Tl-doped Ge (Fd-3m, 6.8×10²⁰ cm⁻³, 1.56 at.% substitutional Tl), regularly spaced neutral dopants, constrained to the pristine r2SCAN cell, no SO coupling, CBM assigned to the L point
functional: TASK on r2SCAN geometries
remark: not checked against measurements
conduction band edge shift ΔEc on doping (lowest split level): 0.030 eV
lowest-sublevel spectral weight of the split conduction band minimum (CBM): 73 %
doping-induced shift of the second-lowest level of the split conduction band edge: 0.192 eV
spectral weight of the first excited sublevel of the split conduction band minimum (CBM): 18 %

reaction 12 Al3Ti(s) + [Al(N(CH3)2)3]2(g) → 6 AlN(s) + 12 TiC(s) + 32 Al(s) + 18 H2(g)
functional: RPBE//rev-vdW-DF2
remark: this method missed its lab check, putting depositions too far uphill
electronic energy change of the reaction, ΔE: -6.80 eV
thermodynamic driving force as ΔG of reaction at 200 °C, each gas at 1 bar: -20.64 eV
thermodynamic driving force as ΔG of reaction at 300 °C, each gas at 1 bar: -22.64 eV
thermodynamic driving force as ΔG of reaction at 400 °C, each gas at 1 bar: -24.68 eV

N-covered Ge(100) at 6.3 N atoms/nm², starting from the clean p(2×2) buckled-dimer surface, reaction NH3(g) → N(surface) + 3/2 H2(g), 1.28 nm² supercell
functional: rev-vdW-DF2//r2SCAN+rVV10
remark: r2SCAN+rVV10 missed its lab check on metals; a rebuilt layer, which a real surface needn't reach
mean differential reaction energy over the range from zero to this coverage: 1.01 eV

wurtzite AlN with B on 8.33% of the cation sites, (0001) film at +1% biaxial strain, one quasi-random Al44B4N48 cell, single domain
functional: r2SCAN+rVV10
remark: not checked against measurements
elastic stiffness constant C11: 402 GPa
elastic stiffness constant C12: 129 GPa
elastic stiffness constant C13: 112 GPa
elastic stiffness constant C33: 368 GPa
elastic stiffness constant C44: 131 GPa

gas-phase dissociative ionization e⁻ + TeMe(SiH3) → TeMe + SiH3⁺ + 2 e⁻
functional: PBE0-D3(BJ)//ωB97X-D3(BJ)
remark: not checked against measurements
reaction threshold energy from thermochemistry at 0 K: 10.80 eV

nickel monoaluminide in #221, Mg replacing Ni (MgNi)
functional: DFT (r2SCAN)
defect relaxation volume (216-site supercell): 9.4 Å^3
nearest defect atom–Al distance: 2.61 Å
Bader charge of the Mg defect atom: 1.56 e

amorphous Al2O3 surface with OH at an areal density of 7.2 nm⁻², C atom (in a molecule with no bond to the surface; bonded to 2 O and C) of intact adsorbed CF3COOH, coverage 0.90 × 10¹⁴ cm⁻²
functional: r2SCAN ΔSCF on r2SCAN+rVV10 geometries
remark: its lab check passed, but had no case like this; one small patch, and a learned potential made the glass; the surface is metastable, as it has a lower form; at best metastable, as a reacted form is lower; less sure, as electrons probably drifted into a level that the hole pulls down
binding energy Eb of the carbon 1s level with respect to the vacuum level of the surface without adsorbates (calibrated to one measured line): 294.70 eV

the gas-phase ion-pair formation e⁻ + MoCl5(SMe2) → MoCl5⁻ + Me2S⁺ + e⁻
functional: r2SCAN-D4//ωB97X-D3(BJ)
remark: not checked against measurements
reaction threshold energy from thermochemistry at 0 K: 5.35 eV